DFT results

At the DD-PBE0 level, interstitial hydrogen in amorphous gallium zinc oxide (Ga:Zn = 1:2) (averaged across sites) (remark: a learned potential made the glass; not checked against measurements) shows a conduction band minimum minus the (+1/-1) transition level (hydride centers only at charge -1) of 0.06 eV.
At the r²SCAN+rVV10 level, the reaction O-H* + HfI4 → O-HfI3* + HI at a full inhibitor layer of acetylacetone (enol) (bound by Hacac + OH* → C5H7O2* + H2O; 3.3 per nm²), less one molecule per cell, on amorphous HfO2 with 6.7 OH/nm² (in-plane cell area 1.19 nm²) (remark: not checked against measurements; one patch of a glass that a learned potential made) shows an energy of the adsorbed products relative to the separated reactants of -1.65 eV.
At the r2SCAN meta-GGA level, boron replacing gallium in zinc-blende gallium arsenide [F-43m] (charge 0, Td symmetry, atom: the defect's B, with 4 As as neighbours) shows a highest local vibrational mode (LVM) frequency with only this atom allowed to move of 477 1/cm, an Einstein wavenumber along the intermediate principal axis (all other atoms fixed) of 477 1/cm and a ν̃_E (softest axis, all other atoms fixed) of 476 1/cm.
According to r²SCAN+rVV10, a top Si atom (originally bonded to 3 O and 1 F) carrying 1 HCOO (the surface has 1 F fewer) on a-SiO2 surface, F surface density 4.1 nm⁻² (1.45 nm² slab cell) (remark: a state may be metastable; one patch of a glass that a learned potential made) has a Si Bader charge of 3.36 e, a net Bader charge of all ligands of -0.83 e, an outward shift of the Si atom of -0.01 Å, a minimum Si-surface bond length of 1.61 Å and a number of surface bonds retained by the Si atom of 3.